Within HSE, a pair made of a magnesium atom occupying an aluminum lattice site and a magnesium atom occupying an aluminum lattice site in wurtzite aluminium nitride (charge 0, spin 1, about Cs symmetry, nucleus: Al with 4 N at 1.87 to 1.91 Å, 4.43 Å from the atom with the most spin, mean of 2 alike) (remark: the isotropic part lacks core polarization) is found to have an isotropic component of the aluminum-27 hyperfine interaction of -12.7 MHz and a ²⁷Al anisotropic hyperfine constant b (A∥ = a + 2b) of 0.58 MHz.

A pair made of an interstitial hydrogen atom and a hafnium atom occupying an aluminum lattice site in corundum (aluminium oxide) (charge +1, spin 1/2, about C1 symmetry, nucleus: Al with 6 O at 1.84 to 2.01 Å, 3.49 Å from the atom with the most spin) was studied in DD-PBE0 on HSE06 geometries (remark: this charge is never the stable one; the isotropic part lacks core polarization), where its isotropic component of the aluminum-27 hyperfine interaction equals 4.89 MHz and its ²⁷Al anisotropic hyperfine constant b (A∥ = a + 2b) equals 0.99 MHz.